Calculated properties

[HSE06 hybrid DFT] Mg on Ga's site with added H near the interface of amorphous SiO2 on amorphous InGaZnO4 (model 2), 3.9 angstroms inside the InGaZnO4 (amorphous) from interface 1 (remark: one site in one model; this method missed its lab check): transition level above valence band of amorphous InGaZnO4 (+2/0) = 1.01 eV